Simulation summary

## HfZrCN (#156), 3 + 3 superlattice
MACE-MPA-0 (machine-learned potential) results
ΔEf: -1.3 eV per atom